Computed values

GGA-PBEsol predicts that a (001)-oriented surface of MoFe2B4 (space group No. 71) (18.8 Å film) has a net magnetic moment μ of 0.28 μB/atom.

v2-sregTM predicts that a film, in (110) orientation, of Fe5CoNi4 (about 8 Å thick ({310} on the underlying tetragonal axes)) has a net magnetic moment μ of 1.83 μB/atom.

r²SCAN predicts that a film, in (111) orientation, of Cs2MnBr6 (about 12 Å thick (on the ordered crystal's own axes)) has a net magnetic moment μ of 0.33 μB/atom.

r²SCAN gives VO2 (space group No. 87) a net magnetic moment μ of 0.33 μB/atom.